| Formula | Method | Preferred charge state when the Fermi level lies at the middle of the band gap [e] | q<sub>max</sub> (stable charge states) [e] | Smallest stable q (signed) [e] |
|---|---|---|---|---|
| free-standing 2H-MoS<sub>2</sub> monolayer with an adsorbed Pd atom | dielectric-dependent range-separated hybrid r2SCAN | 0.00 | 1 | 0.00 |